Simulation summary

InGa3Al2N6 in P-4m2, C substituting for N (site 3 of 3), 16.7% C | LDA (remark: doubtful) | theoretical largest spacing between adjacent energy levels near the Fermi level: 0.355 eV
B1 tantalum monocarbide, neutral N_i, 32 atoms per supercell | GGA-PBEsol | electronic DOS in a window of about ±0.4 eV centered on the Fermi energy: 0.290 states/eV per atom
Al3In2Ga3N8 in P-4, No. 81 | MACE-MPA-0 (machine-learned potential) | single-crystal elastic constant C44: 134.2 GPa | highest zone-center phonon frequency of the computed cell: 744.5 1/cm | enthalpy of mixing ΔH_mix from the P-4 end members In5Ga3N8 and Al5Ga3N8: 32.18 meV atom⁻¹ | Poisson's ratio (Voigt–Reuss–Hill average): 0.270 | empirically predicted hardness H_V: 14.03 GPa | polycrystalline longitudinal elastic wave velocity v_l: 7.411 km/s
Ta3Nb2C5 in C2/m, Hf substituting for Ta (site 2 of 2), 11.1% Hf | r²SCAN | a-axis length: 10.03 Å | b: 4.480 Å | lattice constant c: 7.089 Å | average distance from the dopant site to its 6 nearest neighbors: 2.263 Å | change in average atomic volume: 0.630 %
4H-Ag in P63/mmc, (0001) surface, 16.9 Å film | LDA (remark: doubtful: it includes the strain energy of another functional's geometry) | surface formation energy: 1.1 J m⁻²; vs lab value: Ag (Fm-3m): mean surface energy 1.13 J/m² (solid-vapor interface)
Pb6SeTe5 in P-3m1 | r²SCAN | a-axis length: 4.583 Å | lattice constant c: 22.42 Å
cubic niobium monocarbide, (001) slab, 13.4 Å thick layer | GGA-PBE | surface formation energy: 1.4 J m⁻²; vs lab value: NbC (Fm-3m): mean surface energy 2.35 J/m²
ZB indium(III) phosphide, (110) slab, 8.3 Å thick layer | CHGNet 0.3.0 (machine-learned potential) | surface formation energy: 0.2 J m⁻²; vs lab value: surface energy 0.86 J/m² (single crystal, (110) face, indentation bend fracture)
InGaAl2O6 in R3, No. 146, Ti_In, 1-in-4 replacement | GGA-PBE | net spin magnetic moment per cell: 0.926 μB | largest single-site spin moment (m_max): 0.814 μB
HfZr3Ti2N6 in P-3m1, neutral Ti vacancy, 48-atom cell, from the pure elements | SevenNet-0 (machine-learned potential) | ΔE_f: 3.6 eV
zinc-blende aluminum nitride, (110) slab, 6.2 Å thick layer | PBE+D3 | theoretical E_g: 2.6 eV; vs lab value: bulk AlN (zincblende, F-43m): band gap 5.4 eV (indirect)
marcasite-type FeSe2 in Pnnm, (100) surface, 11.8 Å film | LDA (remark: doubtful: it includes the strain energy of another functional's geometry) | surface formation energy: 1.9 J m⁻²
CeFeNiSi in Cmcm | GGA-PBE | theoretical E_g: 0.0 eV
B2 LuAu in Pm-3m, No. 221, (110) slab, 5.0 Å thick layer | AM05 | electronic DOS in a window of about ±0.2 eV centered on the Fermi energy: 0.553 states/eV per atom
r-boron nitride in R3m, No. 160, 2D sheet, layer count 2 | rev-vdW-DF2 | cleavage energy: 0.4 J m⁻²
TiTaCN in R3m, No. 160, Bi_Ti, 1-in-13 replacement | PET-OMAD-S (machine-learned potential) | energy of substitution: 8.4 eV
Li5SbO5 in C2/m, No. 12, neutral H_i, 44 atoms per supercell | r²SCANh (remark: doubtful) | net spin magnetic moment per cell: 0.500 μB | largest single-site spin moment (m_max): 0.153 μB
ordered Hf0.5Zr0.5O2 in P21/m, No. 11, (010) slab, 5.4 Å thick layer | PBE0@PBE | theoretical minimum direct energy gap: 5.764 eV
HfAl3 in C2/m, neutral Hf vacancy, 32-atom cell, Al-rich | GGA-PBE (remark: doubtful: it includes the strain energy of another functional's geometry) | ΔE_f: 0.4 eV
SnPbSi4Ge6 in Pm, No. 6 | r²SCAN | enthalpy of mixing ΔH_mix from the Pmn21 end members SnSi2Ge3 and PbSi2Ge3: 0.805 meV atom⁻¹
FeCo2 in P-3m1, No. 164, Pt_Fe, 25% Pt substitution | GGA-PBEsol | a-axis length: 2.515 Å | lattice constant c: 6.124 Å | average distance from the dopant site to its 12 nearest neighbors: 2.536 Å | change in average atomic volume: 3.875 %
rock-salt scandium mononitride in Fm-3m, No. 225, (001) slab, 6.8 Å thick layer | GGA-PBEsol | CBM depth below vacuum: 3.5 eV
Nb3Mo3Al2C4 in P-3m1, No. 164, Ti_Mo (6-fold site), 16.7% Ti substitution | r²SCAN | a-axis length: 3.075 Å | lattice constant c: 18.85 Å | average distance from the dopant site to its 6 nearest neighbors: 2.185 Å | change in average atomic volume: -0.268 %
InTe in P-6m2, sheet, 2 layers | r²SCAN+D3(BJ) (remark: doubtful) | electron band mass: 0.33 m₀
NaYAgIn, film with its surfaces parallel to the (110) planes, roughly 8 Å in thickness, outermost In sites occupied by Tl | r²SCAN | theoretical E_g: 0.0 eV
Sb2SeTe2, 2D sheet, with +1.2% equibiaxial strain applied in the sheet plane | LDA | CBM depth below vacuum: 4.7 eV
SnPb2CGe2 in P3m1, neutral Ge vacancy (next to 4 Pb), 24-atom cell | PW91 | electronic DOS in a window of about ±0.4 eV centered on the Fermi energy: 0.387 states/eV per atom
cuprostibite (dicopper antimonide), Ge_Sb, 1-in-8 replacement | PET-OMat-S (machine-learned potential) | energy of substitution: 0.2 eV
indium(III) antimonide-I, (110) slab, 14.1 Å thick layer | GGA-PBE | CBM depth below vacuum: 4.1 eV; vs lab value: electron affinity 4.59 eV (single crystal, (110) face, photoelectric threshold minus gap)
BiSbTe3, neutral Te vacancy (next to 2 Bi and 1 Sb) in a sheet, 20-atom cell | GGA-PBE (remark: doubtful) | CBM depth below vacuum: 4.3 eV
SiMoN2H4 in Amm2, sheet, 1 layer | rev-vdW-DF2 | ionization potential: 6.5 eV
C54-titanium disilicide, neutral B_i, Si-rich limit, 36-atom supercell | GGA-PBE (remark: doubtful: it includes the strain energy of another functional's geometry) | ΔE_f: 0.9 eV